Simulation summary

Q: What does rev-vdW-DF2 give for Al2B4N5P (P3m1)?
A: The ΔHf is -0.43 eV/atom.

Q: What does PBE+U give for EuPdSi3 (Cmmm)?
A: The ΔHf is -0.47 eV/atom.

Q: What does revTPSS give for Nb2MoVSe8 (Pm) (remark: doubtful: it includes the strain energy of another functional's geometry)?
A: The ΔHf is -0.54 eV/atom.

Q: What does DFT (LDA) give for NbSnSSe3 (P3m1) (remark: doubtful: it includes the strain energy of another functional's geometry)?
A: The ΔHf is -0.50 eV/atom.

Q: What does DFT (r2SCAN) give for Pt2Ni3Ge2Si3 (P3m1)?
A: The ΔHf is -0.08 eV/atom.

Task: estimate the DFT (LDA) result for CaC2 (I4/mmm).
Answer: ΔHf 0.10 eV/atom
As measured, CaC2 (I4/mmm) has a formation enthalpy of -59.8 kJ/mol (C11, 298 K).

Q: What does PBE+U give for BaLaCr2O6 (Pmn21)?
A: The ΔHf is -2.83 eV/atom.

Task: estimate the DFT (LDA) result for K2TaF4Cl2 (P4/mmm) (remark: doubtful: it includes the strain energy of another functional's geometry).
Answer: ΔHf -2.27 eV/atom

Q: What does PBE+D3(BJ) give for WMoS3Te (P3m1)?
A: The ΔHf is -0.75 eV/atom.

Task: estimate the SevenNet-l3i5 (machine-learned potential) result for keatite (SiO2).
Answer: ΔHf -2.79 eV/atom
Experimentally, SiO2 (α-quartz, P3121) has a formation enthalpy of -217.5 kcal/mol (rotating-bomb calorimetry).

Q: What does DFT-PBEsol give for HfZrSi2O8 (I-4m2)?
A: The ΔHf is -3.29 eV/atom.

Task: estimate the DFT-PBE result for In4AsSb3 (Cmmm).
Answer: ΔHf 0.10 eV/atom

Q: What does rVV10 give for PbSnCTe (R3m)?
A: The ΔHf is 0.75 eV/atom.

Q: What does PBE+U give for Cr2GeO5 (Cmc21)?
A: The ΔHf is -2.09 eV/atom.

Q: What does DFT (r2SCAN) give for CoRu (P63/mmc)?
A: The ΔHf is 0.22 eV/atom.

Task: estimate the vdW-DF-C09 result for CsRbH2 (P4/mmm).
Answer: ΔHf -0.41 eV/atom